According to HISS, interstitial H near the interface of SiO2 on relaxed Si0.25Ge0.75(001) (1.8 Å into the Si0.25Ge0.75 from interface 2, bonded to 1 Ge + 1 Si at charge +1, bonded to 1 Si at charge -1) (remark: one site in one model; the same calculation in HSE06 missed its lab check) has a (+1/-1) charge transition level above the VBM of Si$_{0.25}$Ge$_{0.75}$ of 0.38 eV.